Fe2BaKO6 (No. 123) was studied in r²SCAN, where its formation energy per atom equals -1.75 eV atom⁻¹. CoMnS2 (R-3m) was studied in r²SCAN, where its formation energy per atom equals -0.69 eV atom⁻¹. MnMg2H7 (No. 44) was studied in r²SCAN, where its formation energy per atom equals -0.18 eV atom⁻¹. Within r2SCAN+U, NiCs2O3 (No. 63) is found to have a formation energy per atom of -1.10 eV atom⁻¹.